Calculated properties

Calculations on the reaction [C6H4N3]* + HfCp(NMe2)3 → NMe2* + [C6H4N3]Hf(C5H5)(NMe2)2 (HfCp(NMe2)3 = (cyclopentadienyl)tris(dimethylamido)hafnium) at a full inhibitor layer of benzotriazole (bound by benzotriazole + NH2* → C6H4N3* + NH3; 3.4 per nm²), less one molecule per cell, on amorphous Si3N4 with 4.3 NH2 and 4.3 NH per nm² (1.16 nm² cell, gas at 10 Pa) with transition-state theory on r2SCAN+rVV10 (remark: not checked against measurements; its edge-sharing tetrahedra may be unusually reactive; one patch of a glass that a learned potential made; the slab has a lower form; with estimated vibrations) yield a log10 of the net rate per site in s⁻¹, ignoring competing reactions (150 °C) of -24.9, a log10 of the net rate per site in s⁻¹, ignoring competing reactions (250 °C) of -21.4 and a log10 of the net rate per site in s⁻¹, ignoring competing reactions (350 °C) of -19.0. Calculations on the reaction OH* + ethanedithiol → C2H5S2* + H2O (ethanedithiol = 1,2-ethanedithiol) on non-crystalline SiO$_{2}$ with 4.1 surface OH groups per square nanometer (1.45 nm² surface unit cell, gas-phase pressure of 10 Pa) with transition-state theory on ωB97M-V//r2SCAN+rVV10 (remark: r2SCAN+rVV10 missed its lab check on sticking probabilities; one patch of a glass that a learned potential made; the slab has a lower form) yield a log10 of the net rate per site in s⁻¹, ignoring competing reactions (150 °C) of -14.1, a log10 of the net rate per site in s⁻¹, ignoring competing reactions (250 °C) of -11.8, a log10 of the net rate per site in s⁻¹, ignoring competing reactions (350 °C) of -10.2 and a log10 of the net rate per site in s⁻¹, ignoring competing reactions (450 °C) of -9.1. Calculations on the reaction C6H6N* + H2O → aniline + OH* at a full inhibitor layer of aniline (bound by aniline + OH* → C6H6N* + H2O; 4.5 per nm²) on amorphous Al2O3 with 7.2 OH per nm² (1.11 nm² cell, gas at 10 Pa) with transition-state theory on optB88-vdW//r2SCAN+rVV10 (remark: r2SCAN+rVV10 missed its lab check on layers' densities and losses; a higher saddle may lie on the way; one patch of a glass that a learned potential made; the loss may only thin the layer; the slab has a lower form) yield a log10 of the net rate per site in s⁻¹, ignoring competing reactions (150 °C) of -3.3, a log10 of the net rate per site in s⁻¹, ignoring competing reactions (250 °C) of -2.5, a log10 of the net rate per site in s⁻¹, ignoring competing reactions (350 °C) of -2.0 and a log10 of the net rate per site in s⁻¹, ignoring competing reactions (450 °C) of -1.6. With transition-state theory on r2SCAN+rVV10, we obtain for the reaction Ru(cymene)(chd) → Ru(cymene)* + chd* (Ru(cymene)(chd) = (1,3-cyclohexadiene)(p-cymene)ruthenium) at a full inhibitor layer of bis(dimethylamino)dimethylsilane (bound by SiMe2(NMe2)2 → SiC6H17N2* + ½ H2; 1.9 per nm²) on bare Ru(0001) (1.57 nm² cell, gas at 10 Pa) (remark: not checked against measurements; from a constrained structure, not a true saddle; the final products' energy is unknown; the inhibitors move aside, over an unknown barrier; the top may be a constrained point on the way into the layer; with estimated vibrations) a log10 of the net rate per site in s⁻¹, ignoring competing reactions (150 °C) of -43.9, a log10 of the net rate per site in s⁻¹, ignoring competing reactions (250 °C) of -36.1 and a log10 of the net rate per site in s⁻¹, ignoring competing reactions (350 °C) of -30.7. With transition-state theory on optB88-vdW//r2SCAN+rVV10, we obtain for the reaction [C2H5O]* + Mo(PhEt)2 → [C2H5O]Mo(PhEt)* + PhEt (Mo(PhEt)2 = bis(ethylbenzene)molybdenum) at a full inhibitor layer of ethanol (bound by EtOH → C2H5O* + ½ H2; 6.7 per nm²), less one molecule per cell, on clean (110) facet of W (1.48 nm² surface unit cell, gas-phase pressure of 10 Pa) (remark: not checked against measurements; from a constrained structure, not a true saddle; the reference layer relaxed to a lower form; with estimated vibrations) a log10 of the net rate per site in s⁻¹, ignoring competing reactions (150 °C) of -28.4, a log10 of the net rate per site in s⁻¹, ignoring competing reactions (250 °C) of -23.5 and a log10 of the net rate per site in s⁻¹, ignoring competing reactions (350 °C) of -20.2. Calculations on the reaction Ru(chd)(CO)3 → Ru(chd)(CO)2* + CO* (Ru(chd)(CO)3 = tricarbonyl(1,3-cyclohexadiene)ruthenium) at a full inhibitor layer of butylphosphonic acid (bound by BuPO3H2 → PC4H10O3* + ½ H2; 5.6 per nm²) on TiN (100), bare (1.78 nm² surface unit cell, gas-phase pressure of 10 Pa) with transition-state theory on rev-vdW-DF2//r2SCAN+rVV10 (remark: not checked against measurements; a surface atom is drawn up, over an unknown barrier; from a constrained structure, not a true saddle; its electronic state is in doubt; the final products' energy is unknown; with estimated vibrations) yield a log10 of the net rate per site in s⁻¹, ignoring competing reactions (150 °C) of -107.8, a log10 of the net rate per site in s⁻¹, ignoring competing reactions (250 °C) of -87.7 and a log10 of the net rate per site in s⁻¹, ignoring competing reactions (350 °C) of -74.1. Calculations on the reaction [C2H3O2]H* + HfCl4 → [C2H3O2]HfCl3* + HCl at a full inhibitor layer of acetic acid (bound by AcOH + OH* → C2H3O2* + H2O; 3.9 per nm²) on amorphous Ta2O5 with 4.7 OH per nm² (1.27 nm² cell, gas at 10 Pa) with transition-state theory on r2SCAN+rVV10 (remark: not checked against measurements; an unconfirmed saddle; one patch of a glass that a learned potential made; the slab has a lower form; with estimated vibrations) yield a log10 of the net rate per site in s⁻¹, ignoring competing reactions (150 °C) of -2.9, a log10 of the net rate per site in s⁻¹, ignoring competing reactions (250 °C) of 0.1 and a log10 of the net rate per site in s⁻¹, ignoring competing reactions (350 °C) of 2.2. With transition-state theory on r2SCAN+rVV10, we obtain for the reaction SiMe(NMe2)3 → SiMe(NMe2)2* + NMe2* (SiMe(NMe2)3 = tris(dimethylamino)(methyl)silane) on clean (110) facet of Mo (1.12 nm² surface unit cell, gas-phase pressure of 10 Pa) (remark: this method missed its lab check on sticking probabilities; the saddle may be that of another motion) a log10 of the net rate per site in s⁻¹, ignoring competing reactions (150 °C) of 4.3, a log10 of the net rate per site in s⁻¹, ignoring competing reactions (250 °C) of 4.2, a log10 of the net rate per site in s⁻¹, ignoring competing reactions (350 °C) of 4.2 and a log10 of the net rate per site in s⁻¹, ignoring competing reactions (450 °C) of 4.2. With transition-state theory on HSE06-D3(BJ)//r2SCAN+rVV10, we obtain for the reaction Si-H* + SiH2I2 → Si-SiH2I* + HI on H-passivated Si(100)-2×1 with each dimer atom bonded to one H (1.18 nm² surface unit cell, gas-phase pressure of 10 Pa) (remark: r2SCAN+rVV10 missed its lab check on sticking probabilities; an upper limit; other bonds change too; the saddle may be that of another motion; with estimated vibrations) a log10 of the net rate per site in s⁻¹, ignoring competing reactions (150 °C) of -11.8, a log10 of the net rate per site in s⁻¹, ignoring competing reactions (250 °C) of -9.6, a log10 of the net rate per site in s⁻¹, ignoring competing reactions (350 °C) of -8.1 and a log10 of the net rate per site in s⁻¹, ignoring competing reactions (450 °C) of -6.9. With transition-state theory on HSE06-D3(BJ)//r2SCAN+rVV10, we obtain for the reaction O-[C6H11]* + Ru(EtCp)2 → O-Ru(EtCp)* + [C6H11]EtCp (Ru(EtCp)2 = bis(ethylcyclopentadienyl)ruthenium) at a full inhibitor layer of 3-hexyne (bound by hexyne + H* → C6H11*; 2.7 per nm²), less one molecule per cell, on non-crystalline TiO$_{2}$ with 4.1 surface OH groups per square nanometer (1.46 nm² surface unit cell, gas-phase pressure of 10 Pa) (remark: not checked against measurements; an unconfirmed saddle; one patch of a glass that a learned potential made; with estimated vibrations) a log10 of the net rate per site in s⁻¹, ignoring competing reactions (150 °C) of -21.0, a log10 of the net rate per site in s⁻¹, ignoring competing reactions (250 °C) of -17.1 and a log10 of the net rate per site in s⁻¹, ignoring competing reactions (350 °C) of -14.5. Calculations on the reaction butanal → butanal* (bound by its C and its O) on non-crystalline HfO$_{2}$ with 6.7 surface OH groups per square nanometer (1.19 nm² surface unit cell, gas-phase pressure of 10 Pa) with transition-state theory on r2SCAN+rVV10 (remark: this method missed its lab check on sticking probabilities; one patch of a glass that a learned potential made; the product can fall back, so it assumes a further step that takes 1 s; with estimated vibrations) yield a log10 of the net rate per site in s⁻¹, ignoring competing reactions (150 °C) of -3.9, a log10 of the net rate per site in s⁻¹, ignoring competing reactions (250 °C) of -5.6, a log10 of the net rate per site in s⁻¹, ignoring competing reactions (350 °C) of -6.9 and a log10 of the net rate per site in s⁻¹, ignoring competing reactions (450 °C) of -7.8. With transition-state theory on rev-vdW-DF2//r2SCAN+rVV10, we obtain for the reaction SiH4 → SiH3* + H* on buckled-dimer p(2×2) phase of the clean Si$_{0.5}$Ge$_{0.5}$ (100) face (1.22 nm² surface unit cell, gas-phase pressure of 10 Pa) (remark: this method missed its lab check on sticking probabilities; a lower path may exist; one random arrangement of the alloy) a log10 of the net rate per site in s⁻¹, ignoring competing reactions (150 °C) of -0.4, a log10 of the net rate per site in s⁻¹, ignoring competing reactions (250 °C) of 0.0, a log10 of the net rate per site in s⁻¹, ignoring competing reactions (350 °C) of 0.2 and a log10 of the net rate per site in s⁻¹, ignoring competing reactions (450 °C) of -0.2. Calculations on the reaction aniline → C6H6N* + H* (by C-H scission) on clean (100) facet of Cu (1.01 nm² surface unit cell, gas-phase pressure of 10 Pa) with transition-state theory on optB88-vdW//r2SCAN+rVV10 (remark: r2SCAN+rVV10 missed its lab check on sticking probabilities; assumes that the H is carried off; with estimated vibrations) yield a log10 of the net rate per site in s⁻¹, ignoring competing reactions (150 °C) of -4.6, a log10 of the net rate per site in s⁻¹, ignoring competing reactions (250 °C) of -3.8, a log10 of the net rate per site in s⁻¹, ignoring competing reactions (350 °C) of -3.3 and a log10 of the net rate per site in s⁻¹, ignoring competing reactions (450 °C) of -2.9. Calculations on the reaction EtOH → C2H5O* + H* (by C-H scission; EtOH = ethanol) on clean (111) facet of Pt (1.07 nm² surface unit cell, gas-phase pressure of 10 Pa) with transition-state theory on optB88-vdW//r2SCAN+rVV10 (remark: r2SCAN+rVV10 missed its lab check on sticking probabilities; assumes that the H is carried off; its electronic state is in doubt) yield a log10 of the net rate per site in s⁻¹, ignoring competing reactions (150 °C) of 2.2, a log10 of the net rate per site in s⁻¹, ignoring competing reactions (250 °C) of 2.0, a log10 of the net rate per site in s⁻¹, ignoring competing reactions (350 °C) of 1.9 and a log10 of the net rate per site in s⁻¹, ignoring competing reactions (450 °C) of 1.8. With transition-state theory on r2SCAN+rVV10, we obtain for the reaction Ru(EtCp)2 → C14H17Ru* + H* (by C-H scission, and then H2O leaves to the gas; Ru(EtCp)2 = bis(ethylcyclopentadienyl)ruthenium) at a full inhibitor layer of acetylacetone (enol) (bound by Hacac + OH* → C5H7O2* + H2O; 2.8 per nm²) on Cu$_{2}$O(100) surface bearing 5.6 bridging OH groups per nm², representing the native oxide of copper (1.43 nm² surface unit cell, gas-phase pressure of 10 Pa) (remark: not checked against measurements; the product can fall back, so it assumes a further step that takes 1 s; with estimated vibrations) a log10 of the net rate per site in s⁻¹, ignoring competing reactions (150 °C) of -31.6, a log10 of the net rate per site in s⁻¹, ignoring competing reactions (250 °C) of -26.4 and a log10 of the net rate per site in s⁻¹, ignoring competing reactions (350 °C) of -21.8. With transition-state theory on optB88-vdW//r2SCAN+rVV10, we obtain for the reaction MoCl5 → MoCl4* + Cl* on amorphous MoO$_{3}$ surface bearing 4.1 OH groups per square nanometer, a model of the native oxide on Mo metal (1.46 nm² surface unit cell, gas-phase pressure of 10 Pa) (remark: r2SCAN+rVV10 missed its lab check on sticking probabilities; an upper limit; from a constrained structure, not a true saddle; its electronic state is in doubt; one patch of a glass that a learned potential made; the product can fall back, so it assumes a further step that takes 1 s; with estimated vibrations) a log10 of the net rate per site in s⁻¹, ignoring competing reactions (150 °C) of 0.2, a log10 of the net rate per site in s⁻¹, ignoring competing reactions (250 °C) of -2.2, a log10 of the net rate per site in s⁻¹, ignoring competing reactions (350 °C) of -4.1 and a log10 of the net rate per site in s⁻¹, ignoring competing reactions (450 °C) of -5.4.